Task: estimate the PBEsol result for the (112̄0) facet of RhCo [No. 187] (6.5 Å film).
Answer: ⟨dNN⟩ 2.446 Å, separation of the film's two opposite outermost atomic planes 5.179 Å and closest atom–atom distance 2.365 Å